Simulation summary

| crystal | symmetry | case | theory | result |
|---|---|---|---|---|
| Nb2RuIrO8 | Imm2, No. 44 | biaxial ε∥ = +0.5%, (001) plane | LDA | density of states within about 0.4 eV of the Fermi level 0.349 states/eV per atom; spin polarisation near the Fermi level -7.32 %; largest spin moment on one atom 0.281 μB; energy relative to the unstrained cell 0.652 meV/atom; mean in-plane stress, positive in tension 2.035 GPa |
| AgAuGa2Se4 | Ama2 | - | r2SCAN | density of states within about 0.4 eV of the Fermi level 0.168 states/eV per atom; energy relative to the I-4 order 66.12 meV/atom |
| LaPdZn | Pnma | +2% uniaxial strain along [001] | r2SCAN+SOC | density of states within about 0.4 eV of the Fermi level 0.610 states/eV per atom |
| ZrTi3Co2Ni2Ge4 | Pm, No. 6 | - | PBEsol | density of states within about 0.4 eV of the Fermi level 0.745 states/eV per atom |
| Cu2CdS4 | I4_1/a, No. 88 | - | r2SCAN | density of states within about 0.4 eV of the Fermi level 0.281 states/eV per atom |
| TaCu6Al5 | Cmmm | - | r2SCAN+SOC | density of states within about 0.4 eV of the Fermi level 0.362 states/eV per atom |
| Ta3ReS6Se2 | Imm2, No. 44 | biaxial ε∥ = -1.5%, (010) plane | optB88-vdW | density of states within about 0.4 eV of the Fermi level 0.357 states/eV per atom |
| PtCu5Al6 | Cmmm | - | PBEsol | density of states within about 0.4 eV of the Fermi level 0.233 states/eV per atom |
| IrCo6Ti5 | Cmmm | - | r2SCAN+rVV10 | density of states within about 0.4 eV of the Fermi level 0.831 states/eV per atom |
| HfMn2Al5 | I4/mmm, No. 139 | - | PBEsol | density of states within about 0.4 eV of the Fermi level 0.432 states/eV per atom; largest spin moment on one atom 2.172 μB |
| Ni7LiCu4 | Pmm2, No. 25 | - | HSE06 | density of states within about 0.4 eV of the Fermi level 0.304 states/eV per atom; spin polarisation near the Fermi level -26.47 %; largest spin moment on one atom 0.873 μB |
| Sr4Ni3PdIn4 | Pm, No. 6 | - | optPBE-vdW | density of states within about 0.4 eV of the Fermi level 0.636 states/eV per atom |
| CaCu2O3 | Pmmn | -3% uniaxial strain along [100] | r2SCAN | density of states within about 0.4 eV of the Fermi level 0.285 states/eV per atom; energy relative to the unstrained cell 4.934 meV/atom |
| Sc2Ti2BiSb | Cmcm, No. 63 | - | PBEsol | density of states within about 0.4 eV of the Fermi level 1.112 states/eV per atom; shear modulus (Hill average) 47.20 GPa; Young's modulus (Hill average) 121.2 GPa; highest zone-centre vibration of the computed cell 264.1 cm⁻¹; energy relative to the I4mm order 3.185 meV/atom; Poisson's ratio (Hill average) 0.284 |
| Cu3AsS3Se | Cm, No. 8 | - | PBEsol | density of states within about 0.4 eV of the Fermi level 0.324 states/eV per atom |
| AgRu2Al3In | Amm2 | +3.6% biaxial strain in the (001) plane, other dimensions held | HSE06 | density of states within about 0.4 eV of the Fermi level 0.225 states/eV per atom |